First-principles data

Calculations on the reaction Ru(acac)3* → Ru(acac)2* + acac* on Ru(0001) precovered with 0.6 acac per nm² (1.59 nm² cell, acac: acetylacetonate) with rev-vdW-DF2 (remark: this method missed its lab check on clean surfaces' barriers; the barrier may be too high, as the path starts above the reactants' lowest state; DFT didn't follow the whole path) yield an activation energy from the adsorbed reactant of 1.13 eV.

Calculations on SiI<sub>3</sub>CH<sub>2</sub>CHCH<sub>2</sub>* decomposition to CH<sub>2</sub>CHCH<sub>2</sub>* + SiI<sub>3</sub>* on an Ni-terminated δ-Ni<sub>2</sub>Si(100) slab with axes labelled so that b < a < c with r²SCAN+rVV10//rev-vdW-DF2 (remark: the same calculation in rev-vdW-DF2 missed its lab check; only an estimate, as no saddle converged) yield an activation energy from the adsorbed reactant of 0.47 eV and a transition-state energy referenced to the vapour-phase reactant of -2.22 eV.

With rev-vdW-DF2, we obtain for Ta(NH)I<sub>4</sub>* → Ta(NH)I<sub>3</sub>* + I* on the N-terminated ε-TaN(10-11) surface (remark: this method missed its lab check; a reactant or product has no intact minimum) an activation energy from the adsorbed reactant of 0.04 eV.

With optB88-vdW//rev-vdW-DF2, we obtain for the reaction SiCl3N(CH3)2* → SiCl2N(CH3)2* + Cl* on Si-terminated C54-TiSi2(111) (remark: the same calculation in rev-vdW-DF2 missed its lab check) an activation energy from the adsorbed reactant of 0.88 eV and a transition-state energy referenced to the vapour-phase reactant of 0.09 eV.

Calculations on the elementary step *O<sub>2</sub> → 2 *O on Ir(111) in the presence of 1.9 adsorbed EtCp per nm² (slab area 1.61 × 10⁻¹⁴ cm² per cell) with optB88-vdW//rev-vdW-DF2 (remark: the same calculation in rev-vdW-DF2 missed its lab check on clean surfaces' barriers) yield an activation energy from the adsorbed reactant of 0.08 eV and a reverse barrier height, E<sub>b</sub>,rev, from products at infinite separation on the surface of 2.40 eV.

With RPBE//rev-vdW-DF2, we obtain for the reaction HF* → F* + H* on Si-terminated tetragonal MoSi2(112) precovered with 14.5 F per nm² (slab area 1.24 × 10⁻¹⁴ cm² per cell) (remark: the surface itself rearranges; an adsorbed state may be short-lived; the layer has a lower arrangement that the search missed; the layer rearranges into a higher form than its reference, and a lower one may exist; may include a further rebuilding of the surface) an activation energy from the adsorbed reactant of 1.16 eV.

With optB88-vdW//rev-vdW-DF2, we obtain for Si–hfac bond cleavage on Cu(111) (SiOC(CF<sub>3</sub>)(CHC(CF<sub>3</sub>)(O))* → hfac* + Si*) (hfac: hexafluoroacetylacetonate) (remark: the same calculation in rev-vdW-DF2 missed its lab check; only an estimate, as no saddle converged; the top lies below the separated reactants or products) an activation energy from the adsorbed reactant of 0.35 eV.

With rev-vdW-DF2, we obtain for SiF<sub>2</sub>CH<sub>3</sub>_ads → SiFCH<sub>3</sub>_ads + F_ads on silicon-terminated Mo<sub>3</sub>Si(110) (remark: this method missed its lab check) an activation energy from the adsorbed reactant of 0.32 eV.

Calculations on the dissociation of adsorbed HCOOH into adsorbed HCOO and H on C-precovered Rh(111) (4.0 C atoms per nm²) (slab area 1.01 × 10⁻¹⁴ cm² per cell) with r²SCAN+rVV10//rev-vdW-DF2 (remark: the same calculation in rev-vdW-DF2 missed its lab check on clean surfaces' barriers; the slab's lower magnetic state isn't used) yield an activation energy from the adsorbed reactant of 0.70 eV and a reverse barrier height, E<sub>b</sub>,rev, from products at infinite separation on the surface of 1.04 eV.

Calculations on the reaction MoCpN(CO)2* → MoN(CO)2* + (Cp)* on Mo(110) with r²SCAN+rVV10//rev-vdW-DF2 (remark: the same calculation in rev-vdW-DF2 missed its lab check; only an estimate, as no saddle converged) yield an activation energy from the adsorbed reactant of 2.35 eV.

With optB88-vdW//rev-vdW-DF2, we obtain for the reaction H2* → 2 H* on Al/Co-terminated CoAl(110) (remark: the same calculation in rev-vdW-DF2 missed its lab check; it probably has a faster way to split; the saddle is mainly another motion than the bond's breaking) an activation energy from the adsorbed reactant of 0.08 eV and a transition-state energy referenced to the vapour-phase reactant of 0.03 eV.

With rev-vdW-DF2, we obtain for the reaction NbCp2* → Nb(cyclo[CCHCHCHCH])(Cp)* + H* on Si-terminated NbSi2(10-12) (remark: this method missed its lab check) an activation energy from the adsorbed reactant of 0.27 eV.

Calculations on loss of the N(CH<sub>3</sub>)<sub>2</sub> ligand from W(N(CH<sub>3</sub>)<sub>2</sub>)* to the W(110) surface, leaving W* with r²SCAN+rVV10//rev-vdW-DF2 (remark: the same calculation in rev-vdW-DF2 missed its lab check) yield an activation energy from the adsorbed reactant of 0.63 eV.

With optB88-vdW//rev-vdW-DF2, we obtain for the dissociation of adsorbed CH<sub>3</sub>CHCH into adsorbed CH<sub>2</sub>CHCH and H on the Co/Si-terminated CoSi<sub>2</sub>(110) surface (remark: the same calculation in rev-vdW-DF2 missed its lab check) an activation energy from the adsorbed reactant of 1.00 eV.

Calculations on the reaction Co(iPr-amd)* → Co* + iPr-amd* on Co(0001) (iPr-amd: N,N'-diisopropylacetamidinate) with rev-vdW-DF2 (remark: this method missed its lab check) yield an activation energy from the adsorbed reactant of 0.55 eV.

With rev-vdW-DF2, we obtain for the fragmentation of adsorbed Al(CH<sub>3</sub>)<sub>2</sub>F into Al(CH<sub>3</sub>)F and CH<sub>3</sub> adspecies on Al-terminated Al<sub>3</sub>Ta(110) (remark: this method missed its lab check; the saddle has no imaginary mode on a rigid slab) an activation energy from the adsorbed reactant of 0.47 eV and a transition-state energy referenced to the vapour-phase reactant of -1.08 eV.